Computed values

compound & symmetry & system & theory & remark & result \\
\hline
(111) surface of iridium with 25% of its fcc hollows occupied by oxygen in a 2×2 superstructure & - & Si atom (bonded to 3 C and Cl) of intact adsorbed SiMe3Cl, 0.98 nm⁻² coverage & PBEsol ΔSCF on r2SCAN+rVV10 geometries & its lab check passed, but had no case like this; at best metastable, as a reacted form is lower & Si 2p3/2 BE (vs. E$_F$, one-point calibration to experiment) 100.83 eV \\
Si (elemental silicon) & - & substitutional indium, charge 0, spin 1/2, about Cs symmetry, nucleus: Si with 3 Si at 2.33 to 2.35 Å and 1 In at 2.53 Å, 4.13 Å from the atom with the most spin, mean of 2 alike & PBEsol on HSE06 geometries & the cell is far too small for this state; the isotropic part lacks core polarization & isotropic part of the ²⁹Si hyperfine tensor -0.91 MHz; axial component b of the ²⁹Si hyperfine tensor (A∥ = a + 2b) -2.67 MHz \\
cyclo-BBB adsorbed on Mo(110) & - & - & optB88-vdW//rev-vdW-DF2 & the same calculation in rev-vdW-DF2 missed its lab check & formation energy relative to BH$_3$(g) and H$_2$(g) -2.58 eV \\
gas-phase ion-pair formation e⁻ + GeMe2Cl → GeMeCl⁺ + CH3⁻ + e⁻ & - & - & r2SCAN-D4//ωB97X-D3(BJ) & not checked against measurements & thermodynamic threshold energy at 0 K 10.46 eV \\
α-quartz SiO2 & P3221 & N on O's site next to P on Si's site, charge -1, spin 1/2, about C1 symmetry, nucleus: N with 1 P at 1.56 Å and 1 Si at 1.63 Å, part of the defect, 1.56 Å from the atom with the most spin & HSE06 & this charge is never the stable one & principal component of A(¹⁴N) with the smallest absolute value 8.24 MHz; ¹⁴N principal hyperfine coupling constant (middle by magnitude) 8.60 MHz; ¹⁴N HFC tensor principal value of greatest magnitude 16.4 MHz; core-polarization contribution to the ¹⁴N isotropic hyperfine coupling constant -2.16 MHz \\
metal–ferroelectric–metal stack (P4mm BaTiO$_3$ (001) film, VN (001) electrodes, short-circuited) & - & 17 cation planes thick, ending in TiO2, rock-salt VN strained to fit the film, abrupt single-domain model, planes counted from the interface that the polarization points away from & r2SCAN+rVV10 & not checked against measurements & cation–anion polar displacement along the film normal in cation plane 1 0.17 Å; cation–anion polar displacement along the film normal in cation plane 2 0.11 Å; cation–anion polar displacement along the film normal in cation plane 3 0.15 Å; cation–anion polar displacement along the film normal in cation plane 4 0.13 Å; cation–anion polar displacement along the film normal in cation plane 5 0.14 Å; cation–anion polar displacement along the film normal in cation plane 6 0.12 Å \\
the aqueous cleavage of the B-O bond of B(OH)2-OSi(OH)3 (a cluster model of borosilicate glass) by water (helped by H2SO4) & - & 3 further explicit waters, etchant at 1 mol/L, its parts already together, associative path & ωB97M-V/SMD//B3LYP-D4 & this method missed its lab check & electronic part (gas phase) of the Gibbs activation barrier at 25 °C -3.7 kJ mol⁻¹; continuum solvation contribution to ΔG‡ at 25 °C -5.6 kJ mol⁻¹; zero-point vibrational energy (ZPVE) contribution to the Gibbs energy of activation at 25 °C 6.0 kJ mol⁻¹; thermal enthalpy part of the Gibbs energy barrier at 25 °C -4.9 kJ mol⁻¹; -TΔS term in the Gibbs free energy barrier at 25 °C 66.0 kJ mol⁻¹ \\
twin boundary on (210) in MnP-type NiSi & - & - & PBEsol & not checked against measurements & work of separation 3.45 J/m² \\